Task: estimate the AK13 result for InAl2N3 (P3m1) (under biaxial strain of +2.25% in the (10-10) plane).
Answer: mean electronic dielectric constant ε_∞ 4.997 and orientationally averaged refractive index in the long-wavelength limit 2.236

Task: estimate the DFT (PBEsol) result for Al2SSe2 (Cm) (remark: doubtful).
Answer: mean electronic dielectric constant ε_∞ 5.930 and orientationally averaged refractive index in the long-wavelength limit 2.435

Task: estimate the DFT (PBEsol) result for Ba2HfS4 (I4/mmm) (under biaxial strain of -2.25% in the (001) plane) (remark: doubtful).
Answer: mean electronic dielectric constant ε_∞ 7.740 and orientationally averaged refractive index in the long-wavelength limit 2.782

Q: What does GAM give for CaCdAsH (P63mc) (ε_[11-20] = +0.5%, uniaxial) (remark: doubtful)?
A: The mean electronic dielectric constant ε_∞ is 9.261 and the orientationally averaged refractive index in the long-wavelength limit is 3.043.

Q: What does DFT (PBEsol) give for Sr3Zn3Bi2AsH3 (R3) (remark: doubtful)?
A: The mean electronic dielectric constant ε_∞ is 13.10 and the orientationally averaged refractive index in the long-wavelength limit is 3.619.

Task: estimate the r2SCAN+D3(BJ)-ATM result for BaBeGeO4 (Cm) (on the lattice of BaBeSiO4).
Answer: mean electronic dielectric constant ε_∞ 3.047 and orientationally averaged refractive index in the long-wavelength limit 1.746

Q: What does r2SCAN meta-GGA give for Cs3KAu2Bi2 (Pm) (remark: doubtful)?
A: The mean electronic dielectric constant ε_∞ is 7.311 and the orientationally averaged refractive index in the long-wavelength limit is 2.704.

Task: estimate the r2SCAN+D3(BJ) result for SiGeN2 (Pmn21).
Answer: mean electronic dielectric constant ε_∞ 5.208 and orientationally averaged refractive index in the long-wavelength limit 2.282

Task: estimate the DFT (PBEsol) result for TlGa4AlP6 (P3m1) (remark: doubtful).
Answer: mean electronic dielectric constant ε_∞ 11.27 and orientationally averaged refractive index in the long-wavelength limit 3.358

Q: What does r2SCAN+D3(BJ) give for MgCdZn2S4 (I-4)?
A: The mean electronic dielectric constant ε_∞ is 4.974, the orientationally averaged refractive index in the long-wavelength limit is 2.230 and the refractive index difference n_e − n_o is -0.007.

Task: estimate the r2SCAN+D4 result for In2O3 (R-3) (shear strain of +2.25% between the [11-20] and [1-100] directions).
Answer: mean electronic dielectric constant ε_∞ 4.254 and orientationally averaged refractive index in the long-wavelength limit 2.063
Measurements on unstrained In2O3 (Ia-3) find an electronic permittivity of 3.95. Measurements on unstrained In2O3 (cubic, Ia-3) find a refractive index of 2.093 (at 589 nm).

Task: estimate the r2SCAN meta-GGA result for Rb2ThPbS4 (P2/m).
Answer: mean electronic dielectric constant ε_∞ 4.992 and orientationally averaged refractive index in the long-wavelength limit 2.234

Q: What does DFT (PBEsol) give for Cs2ThBrCl4I (I4mm)?
A: The mean electronic dielectric constant ε_∞ is 3.058, the orientationally averaged refractive index in the long-wavelength limit is 1.749 and the refractive index difference n_e − n_o is 0.041.

Q: What does r2SCAN+D3(BJ)-ATM give for Sr3Ti2ZrO9 (P-3m1) (+2.4% biaxial strain in the (0001) plane, other dimensions held)?
A: The mean electronic dielectric constant ε_∞ is 5.115, the orientationally averaged refractive index in the long-wavelength limit is 2.262 and the refractive index difference n_e − n_o is -0.024.

Task: estimate the DFT-LDA result for B3 AlP (shear strain of +4.5% between the [110] and [001] directions).
Answer: mean electronic dielectric constant ε_∞ 8.454 and orientationally averaged refractive index in the long-wavelength limit 2.908
Measurements on unstrained AlP (F-43m) find a refractive index of 3.027. Measurements on unstrained AlP (sphalerite, F-43m) find an electronic permittivity of 7.5 (derived from refractive index measurements).

Q: What does DFT (PBEsol) give for K2MgBr2I2 (I4/mmm)?
A: The mean electronic dielectric constant ε_∞ is 3.312, the orientationally averaged refractive index in the long-wavelength limit is 1.820 and the refractive index difference n_e − n_o is 0.032.

Q: What does r2SCAN+D3(BJ)-ATM give for Sc7InO12 (Pm)?
A: The mean electronic dielectric constant ε_∞ is 5.082 and the orientationally averaged refractive index in the long-wavelength limit is 2.254.

Task: estimate the DFT (PBEsol) result for Mg2InSbN4 (Pmn21) (remark: doubtful).
Answer: mean electronic dielectric constant ε_∞ 6.165 and orientationally averaged refractive index in the long-wavelength limit 2.483

Task: estimate the DFT (PBEsol) result for SnPbAuI7 (P1) (remark: doubtful).
Answer: mean electronic dielectric constant ε_∞ 9.576 and orientationally averaged refractive index in the long-wavelength limit 3.095

Q: What does SOGGA11 give for Cs3KAg2P2 (Pm) (remark: doubtful)?
A: The mean electronic dielectric constant ε_∞ is 6.088 and the orientationally averaged refractive index in the long-wavelength limit is 2.467.

Task: estimate the r2SCAN+D3(BJ)-ATM result for KNa2POS3 (Cm).
Answer: mean electronic dielectric constant ε_∞ 3.207 and orientationally averaged refractive index in the long-wavelength limit 1.791

Task: estimate the DFT (PBEsol) result for ZnSe (I4/m) (remark: doubtful).
Answer: mean electronic dielectric constant ε_∞ 6.169 and orientationally averaged refractive index in the long-wavelength limit 2.484
In the lab, ZnSe (F-43m) shows a refractive index of 2.4 (mean value). In the lab, ZnSe (zincblende, F-43m) shows an electronic permittivity of 6.1.

Q: What does DFT (PBEsol) give for CsKBr2 (R-3m)?
A: The mean electronic dielectric constant ε_∞ is 2.662, the orientationally averaged refractive index in the long-wavelength limit is 1.632 and the refractive index difference n_e − n_o is 0.009.

Task: estimate the DFT (PBEsol) result for NaGeAs (R3m) (remark: doubtful).
Answer: mean electronic dielectric constant ε_∞ 12.68, average lattice thermal conductivity at 300 K 4.247 W/mK, basal-plane (⊥ c) lattice thermal conductivity at T = 300 K 5.455 W/mK, average κ_L at 300 K (isotopically pure) 4.338 W/mK and orientationally averaged refractive index in the long-wavelength limit 3.561